| Crystal | Space group | System | Theory | Remark | Result | measured |
|---|---|---|---|---|---|---|
| gas-phase dissociative electron attachment e⁻ + AlH2(OMe) → AlH(OMe)⁻ + H | - | - | r2SCAN-D4//ωB97X-D3(BJ) | not checked against measurements | thermochemical threshold energy at 0 K 2.42 eV | - |
| aqueous conversion of [CeF2(OH)(H2O)2] (distorted trigonal bipyramidal, doublet) to [CeF2(OH)(H2O)3] (octahedral, doublet) | - | mass-balanced with liquid-phase water | ωB97M-V/SMD//B3LYP-D4 with no outer waters | not checked against measurements | standard Gibbs energy change at 25 °C 2.9 kJ/mol | - |
| H-passivated Ge(110) | - | reaction H* + H* → H2(g) (recombinative desorption) at two bonded surface atoms (Ge-H and Ge-H), 1.36 nm² slab cell | RPBE//r2SCAN+rVV10 | not checked against measurements | reaction energy (to the separated products) 0.83 eV; reaction energy (to the adsorbed products, before desorption) 0.87 eV; desorption energy of the gaseous product -0.04 eV | - |
| V_O near the a-Al2O3/a-InGa3Zn2O8 interface | - | 1.1 Å into the amorphous InGa3Zn2O8 from interface 1, total charge +2, reaction: H in the O vacancy + H on a nearby anion → the vacancy + H2 | r2SCAN + transition-state theory with a kT/h prefactor | one path at one site in one model; the reactants have a lower arrangement; not checked against measurements | log10 of the zero-point-corrected forward rate per second (at 125 °C) 0.0; log10 of the zero-point-corrected forward rate per second (at 400 °C) 5.5 | - |
| amorphous SiO2 with 4.1 OH per nm², carrying the product of O-H* + Mo(C6H6)2 → O-Mo(C6H6)(C6H6·H)* | - | reaction Mo(C6H6)(C6H6·H)* + H2 → MoH(C6H6)* + C6H6·H2, 1.45 nm² cell | rev-vdW-DF2//r2SCAN+rVV10 | not checked against measurements; one patch of a glass that a learned potential made; the precursor's own reaction is doubtful; the slab has a lower form | reaction energy (from the separated reactants to the adsorbed products) 0.33 eV; reaction energy (from the separated reactants to the separated products) 1.70 eV; desorption energy of the gaseous product 1.37 eV | - |
| hcp Pb | P63/mmc | - | r²SCAN | not checked against measurements; the phonons aren't converged; the lattice has imaginary phonons at 295 K in one or more functionals | electron-phonon coupling constant λ 2.08; transport electron-phonon coupling constant λ_tr (along a) 1.86; transport electron-phonon coupling constant λ_tr (along c) 1.96; logarithmic average phonon energy ω_log 3.98 meV | Pb (Fm-3m): electron–phonon coupling constant = 1.55 (approximate) |
| Co(acac)3 adsorbed on Al/Co-terminated CoAl(110) | - | acac: acetylacetonate | rev-vdW-DF2 | this method missed its lab check on binding energies | harmonic free energy of adsorption at 10 Pa (200 °C) -0.51 eV; harmonic free energy of adsorption at 10 Pa (300 °C) -0.12 eV; harmonic free energy of adsorption at 10 Pa (400 °C) 0.26 eV | - |
| (0001) face of ruthenium with 25% of its hcp hollows filled by oxygen in a 2×2 superstructure | - | surface O atom (bonded to Ru, and to B of the adsorbate; 0.9 Å above the adsorbate-free surface's top heavy atom) beside reacted BH3 (split into BH2 (on O and Ru) and H (on Ru)), at a coverage of 0.99/nm² | r2SCAN+rVV10 | other products may be lower | bond length O-Ru 2.12 Å; bond length O-B (to the adsorbate) 1.32 Å | - |
| Si(100)-(2×1) surface with every surface dimer terminated by one F per atom | - | etch step (*Si)2GeF2 → the surface without it + GeF2(g) (GeF2 leaving; once the site has reacted with 1 F2; Ge in place of the reacting Si atom), lateral cell area of 1.18 nm² | HSE06-D3(BJ)//r2SCAN+rVV10 | not checked against measurements | reaction energy (to the adsorbed products, before desorption) 1.83 eV | - |
| low-density amorphous structure of InGaZnO4 at 5.53 grams per cubic centimetre | - | Zn atom (bonded to 3 O at 1.88 to 2.00 Å), sample 5, generated by quenching, no defect introduced | HSE06 on r2SCAN geometries | such values missed their lab check; a learned potential made the glass | quadrupole coupling C_Q of ⁶⁷Zn 49.0 MHz | - |
| gas-phase dissociative ionization e⁻ + BHEt → BEt⁺ (rearranged) + H + 2 e⁻ | - | - | PBE0-D3(BJ)//ωB97X-D3(BJ) | not checked against measurements | thermochemical threshold energy at 0 K 11.52 eV | - |
| bare W(110) | - | reaction Ru(EtCp)(NC4H4) → Ru(EtCp)* + NC4H4* (Ru(EtCp)(NC4H4) = (ethylcyclopentadienyl)(pyrrolyl)ruthenium), 1.13 nm² cell | rev-vdW-DF2//r2SCAN+rVV10 | r2SCAN+rVV10 missed its lab check on barriers; a higher saddle may lie on the way; crowded by its periodic images; the adsorbed molecule has a nearly broken bond | activation barrier (from the adsorbed state) 1.22 eV | - |
| bare TiN(100) versus amorphous SiO2 with 4.1 OH per nm² | - | initial uptake of dicarbonyl(methylcyclopentadienyl)(nitrosyl)molybdenum after the inhibitor acetylacetone (enol) (100 Pa; a full layer wherever it stays), precursor at 10 Pa | transition-state theory on r2SCAN+rVV10 (no better than guessing on published processes) | this method missed its lab check on sticking probabilities; first steps on ideal surfaces, not a film's selectivity; one patch of a glass that a learned potential made; the limits are for a further step that takes 1 s or no time; the slab has a lower form; this approach missed its lab check on selectivity; uptake on TiN(100) may be too low | lower limit of log10 of the uptake rate on TiN(100) over that on SiO2 (150 °C) -32.9; lower limit of log10 of the uptake rate on TiN(100) over that on SiO2 (250 °C) -27.1; lower limit of log10 of the uptake rate on TiN(100) over that on SiO2 (350 °C) -23.1; upper limit of log10 of the uptake rate on TiN(100) over that on SiO2 (150 °C) -9.3; upper limit of log10 of the uptake rate on TiN(100) over that on SiO2 (250 °C) -8.0; upper limit of log10 of the uptake rate on TiN(100) over that on SiO2 (350 °C) -7.1 | - |
| sodium- and yttrium-codoped wurtzite ZnO, with 8.33% and 8.33% of cation sites occupied, respectively | - | σ = 0, monodomain, single SQS configuration, Zn40Na4Y4O48 | LDA | not checked against measurements | elastic constant C11 181 GPa; elastic constant C12 117 GPa; elastic constant C13 106 GPa; elastic constant C33 170 GPa; elastic constant C44 32 GPa | - |
| aqueous Ge-Si scission with F⁻ as the etching species (Ge(GeH3)2(OH)-SiH3 cluster for SiGe) | - | 3 additional explicit water molecules, 1 M etchant, direct pathway without adduct formation | ωB97M-V/SMD//B3LYP-D4 | this method missed its lab check; no saddle was found, so a constrained structure stands in for it | electronic energy of the first transition state relative to the separated reactants (Ge-F forms and Ge-Si breaks) 69.8 kJ/mol | - |
| amorphous In-Zn-O with In:Zn = 1:3 | - | O atom (bonded to 1 In and 3 Zn; 3.60 Å from the defect) at interstitial H (charge +1; as a hydroxyl; nearest metals Zn at 2.3 Å, Zn at 2.4 Å, Zn at 2.5 Å, Zn at 2.6 Å and Zn at 2.7 Å) | r²SCAN | such values missed their lab check; a learned potential made the glass | quadrupole coupling C_Q of ¹⁷O 2.63 MHz; field-gradient asymmetry η 0.67 | - |
| hydrogenated a-SiCN containing 21 atom % H (Si46N32C26H28 supercell) | - | one H2 molecule, at the bottleneck of one cell, ring of 6 Si, 3 C and 3 N atoms, centered 1.46 Å from the nearest atom of the unperturbed glass, shortest contact H–H 1.81 Å | r2SCAN on r2SCAN+rVV10 geometries | not checked against measurements; the glass is a bond-switching model; for the intact gas, which may also react with the glass | barrier to permeation (highest point of the easiest path through the glass, relative to the free gas) 1.65 eV; barrier to diffusion (highest point of the easiest path through the glass, relative to the lowest site) 1.64 eV | - |
| gas-phase reaction Si(GeH3)(NMe2)3 → Si(NMe2)3 + GeH3 | - | - | ωB97M(2)//PBE0-D3(BJ) | - | bond dissociation enthalpy at 298 K 316.5 kJ/mol | - |
| polar Pca2₁ phase of Hf0.5Zr0.5O2 with 3.12 cat.% Sr and compensating vacancies on 1.56% of O sites | - | (111) film, +3% biaxial strain, one Zr16Hf15SrO63 SQS | r2SCAN+rVV10 | - | density 7.784 g/cm³; effective polar phonon frequency 259 cm-1 | - |
| I in place of one Si atom in the top plane of the Co/Si-terminated CoSi(100) surface | - | I relaxes off the site | r2SCAN+rVV10 on rescaled rev-vdW-DF2 geometries | the same calculation in rev-vdW-DF2 missed its lab check on pure metals; the slab may have a lower magnetic state | segregation energy (from the like site 4.4 Å deep, negative if this site is favored) -6.26 eV | - |
| gaseous GeH2Cl2 | - | name: dichlorogermane | binary-encounter-Bethe (BEB) theory on Hartree-Fock orbitals with an ωB97M-V threshold | - | peak total electron-impact ionization cross section 9.95 Å² | - |
| amorphous In-Ga oxide (In:Ga = 2:1) | - | O atom (neighbours Ga at 1.90 Å (which has 5 O), Ga at 1.99 Å (4 O), In at 2.13 Å (6 O), In at 2.43 Å (6 O); 2.79 Å from the defect) at an O vacancy (charge +2; the missing O was bonded to 1 In and 2 Ga; nearest metals Ga at 2.3 Å, Ga at 2.4 Å, In at 2.4 Å, Ga at 3.1 Å and Ga at 3.1 Å) | r²SCAN | such values missed their lab check; a learned potential made the glass; the structure isn't a minimum in HSE06; includes a lasting rearrangement of the glass | quadrupole coupling C_Q of ¹⁷O -3.20 MHz; field-gradient asymmetry η 0.42 | - |
| Os | P63/mmc | unsupported nanowire of diameter 0.95 nm with its axis along [10-10], made, 24 atoms per unit cell | r²SCAN | magnetic here, unlike the bulk, perhaps spuriously; functionals differ widely on its moments | largest atomic magnetic moment 0.49 μB; lowest atomic magnetic moment (negative if opposed to the largest) -0.01 μB; net sum of the atomic magnetic moments (per 24-atom cell) 2.58 μB | - |
| rutile O2Sn | - | point defect Zr_Sn, atoms exchanged with reservoirs of the pure elements | r2SCAN with HSE06 band edges | not checked against measurements | formation energy with Fermi level in mid gap -5.20 eV; most stable charge with Fermi level in mid gap 0.00 e | - |